Calculated properties

At the DFT-r2SCAN level, a neutral oxygen vacancy (VO) in double perovskite Ba2CaTeO6 (μ_O at the O-rich limit) shows a defect formation energy of 3.97 eV.
At the DFT-r2SCAN level, a neutral sulfur vacancy (VS) in LaCuTeS (P2_1/c, monoclinic) (μ_S at the S-rich limit) shows a defect formation energy of 4.07 eV.
According to DFT-r2SCAN, a neutral gallium vacancy (VGa) in Ca2Rh3Ga9 (C2/c, monoclinic) (μ_Ga at the Ga-rich limit) has a defect formation energy of 1.44 eV.
At the DFT-r2SCAN level, a neutral O vacancy in MgTa2O6 (Pbcn) (O-rich) shows a defect formation energy of 6.50 eV.
According to DFT-r2SCAN, a neutral chromium vacancy (VCr) in Y2GaCrO6 (P2_1/c, monoclinic) (μ_Cr at the Cr-rich limit) has a defect formation energy of 6.38 eV.
According to DFT-r2SCAN, a neutral In vacancy in In2BiP (I-42d) (In-rich) has a defect formation energy of 2.74 eV.
At the DFT-r2SCAN level, a neutral gallium vacancy (VGa) in LaPtGa2 (Cmcm, orthorhombic) (μ_Ga at the Ga-rich limit) shows a defect formation energy of 1.65 eV.
According to DFT-r2SCAN, a neutral yttrium vacancy (VY) in YFeGa (Imma, orthorhombic) (μ_Y at the Y-rich limit) has a defect formation energy of 2.03 eV.
According to DFT-r2SCAN, a neutral oxygen vacancy (VO) in BaBe3O4 (P-62c, hexagonal) (μ_O at the O-rich limit) has a defect formation energy of 7.19 eV.
At the DFT-HSE06 level, a neutral oxygen vacancy (VO) in MgScAlO4 (P2/m, monoclinic) (μ_O at the O-rich limit) shows a defect formation energy of 6.31 eV.
According to DFT-r2SCAN, a neutral Zn vacancy in La4Pd3Zn (Pmm2) (Zn-rich) has a defect formation energy of 0.95 eV.
According to DFT-r2SCAN, a neutral magnesium vacancy (VMg) in Mg2HgTe3 (I-4m2, tetragonal) (μ_Mg at the Mg-rich limit) has a defect formation energy of 3.98 eV.
According to DFT-r2SCAN, a neutral aluminum vacancy (VAl) in Al3BC3 (P6_3cm, hexagonal) (μ_Al at the Al-rich limit) has a defect formation energy of 6.00 eV.
According to HSE06+D3, a neutral sulfur vacancy (VS) in Bi2GeS4 (R-3m, rhombohedral) (μ_S at the S-rich limit) has a defect formation energy of 1.66 eV.
At the r²SCAN+rVV10 level, a neutral tellurium vacancy (VTe) in Ag2CdSiTe4 (I-4, tetragonal) (μ_Te at the Te-rich limit) shows a defect formation energy of 2.09 eV.
According to r²SCAN+rVV10, a neutral tellurium vacancy (VTe) in ZnBe4Te5 (I-4, tetragonal) (μ_Te at the Te-rich limit) has a defect formation energy of 3.99 eV.
According to DFT-r2SCAN, a neutral Ge vacancy in Ti4GeN3 (P63/mmc) (Ge-rich) has a defect formation energy of 0.87 eV.
At the DFT-r2SCAN level, a neutral oxygen vacancy (VO) in ZnInAlO4 (R3m, rhombohedral) (μ_O at the O-rich limit) shows a defect formation energy of 4.59 eV.
At the DFT-r2SCAN level, a neutral Tb vacancy in Tb2MgIr2 (C2/c) (Tb-rich) shows a defect formation energy of 3.75 eV.
At the DFT-r2SCAN level, a neutral N vacancy in InGaN2 (Pmc21) (N-rich) shows a defect formation energy of 1.51 eV.
According to DFT-HSE06, a neutral S vacancy in Ag2HgSnSeS3 (Pc) (S-rich) has a defect formation energy of 1.35 eV.
At the DFT-r2SCAN level, a neutral gallium vacancy (VGa) in CaPt4Ga2 (I4/mmm, tetragonal) (μ_Ga at the Ga-rich limit) shows a defect formation energy of 2.15 eV.
At the r²SCAN+rVV10 level, a neutral aluminum vacancy (VAl) in ZnAlSbTe (R3m, rhombohedral) (μ_Al at the Al-rich limit) shows a defect formation energy of 3.17 eV.
According to DFT-r2SCAN, a neutral tin vacancy (VSn) in MgRuSn2 (Cmcm, orthorhombic) (μ_Sn at the Sn-rich limit) has a defect formation energy of 1.44 eV.
According to DFT-PBEsol, a neutral oxygen vacancy (VO) in Ba2NiScPO3 (P4/nmm, tetragonal) (μ_O at the O-rich limit) has a defect formation energy of 5.67 eV.
At the DFT-r2SCAN level, a neutral nitrogen vacancy (VN) in CdHfN2 (P3m1, trigonal) (μ_N at the N-rich limit) shows a defect formation energy of 1.37 eV.
According to DFT-r2SCAN, a neutral lanthanum vacancy (VLa) in La4Ag3Ga (Amm2, orthorhombic) (μ_La at the La-rich limit) has a defect formation energy of 2.17 eV.
At the DFT-r2SCAN level, a neutral gallium vacancy (VGa) in LaPt4Ga6 (P-6m2, hexagonal) (μ_Ga at the Ga-rich limit) shows a defect formation energy of 1.45 eV.
At the DFT-r2SCAN level, a neutral titanium vacancy (VTi) in Ti6Fe7Al16 (Fm-3m, cubic) (μ_Ti at the Ti-rich limit) shows a defect formation energy of 2.69 eV.
According to DFT-r2SCAN, a neutral magnesium vacancy (VMg) in Mg3Ga2S6 (R-3m, rhombohedral) (μ_Mg at the Mg-rich limit) has a defect formation energy of 5.68 eV.
At the DFT-r2SCAN level, a neutral silver vacancy (VAg) in Ag2HgSiSe4 (I-42m, tetragonal) (μ_Ag at the Ag-rich limit) shows a defect formation energy of 0.36 eV.
According to DFT-r2SCAN, a neutral indium vacancy (VIn) in AgCuIn2Sn2S8 (Imm2, orthorhombic) (μ_In at the In-rich limit) has a defect formation energy of 4.50 eV.